First-principles data

CaIn<sub>2</sub>P<sub>2</sub> (P6<sub>3</sub>/mmc) | DFT (r2SCAN) | E<sub>f</sub>: -0.78 eV per atom
K<sub>3</sub>SiTe<sub>3</sub> (C2/m) | DFT (r2SCAN) | E<sub>f</sub>: -0.99 eV per atom